According to r2SCAN on r2SCAN+rVV10 geometries, a surface Al atom (bonded to 6 O; 1.3 Å below the surface's top heavy atom; one of 7 alike) of clean α-Al2O3(0001) has a ground-state Bader charge of Al of 2.52 e and a Bader charge of Al with the core hole (hole charge included) of 2.98 e.